| crystal | symmetry | theory | heat of formation [eV atom⁻¹] |
|---|---|---|---|
| AlIr$_{2}$La$_{2}$ | Cmce, no. 64 | DFT-r2SCAN | -0.8 |